Computed values

| Compound | Space group | System | Method | Calculated band gap [eV] |
|---|---|---|---|---|
| CdCo2F6(10-10) surface | P-31m, #162 | 13.4 Å thick film | HSEsol | 3.7 |